Calculated properties

With PBE, we obtain for W12Pt2AgAl in P2/m a mean bond length between the W site and its 14 nearest neighbours of 2.927 Å.